DFT results

revTPSS run on InAlSc2N4 [Cm, no. 8] finished: hole mass (harmonic mean over directions) = 0.492 m_e